Simulation summary

Within DD-RSH-CAM, a Re-for-Ge substitution in α-germanium selenide (remark: this charge state isn't settled) is found to have a distance between Re and its nearest neighbor Se in the +1 charge state of 2.50 Å, a displacement of Re from the lattice site in charge state +1 of 0.91 Å, a distance between Re and its nearest neighbor Se in the 0 charge state of 2.51 Å, a displacement of Re from the lattice site in charge state 0 of 1.00 Å, a distance between Re and its nearest neighbor Ge in the -1 charge state of 2.49 Å and a displacement of Re from the lattice site in charge state -1 of 0.99 Å.
A Re-for-Cd substitution in wurtzite cadmium selenide was studied in DD-RSH-CAM, where its distance between Re and its nearest neighbor Se in the 0 charge state equals 2.60 Å and its displacement of Re from the lattice site in charge state 0 equals 0.03 Å.